Formula, Symmetry, System, Functional, Remark, Result
W5Ge3Si7, #42, +1.5% (001) biaxial strain, MACE-MPA-0 (machine-learned potential), -, "energy relative to the unstrained cell 10.77 meV/atom; mean in-plane stress, positive in tension 7.951 GPa"
TiZr2HfO8, #21, "(001) plane strained biaxially by -3%, remaining dimensions unchanged", PBEsol, doubtful, hole mass (harmonic mean over directions) 2.395 m_e